r2SCAN meta-GGA predicts that a 2D sheet of SnTiNb2S8 has a lattice constant a of 3.474 Å, a lattice constant b of 12.19 Å and a height between the outermost atoms of 3.095 Å.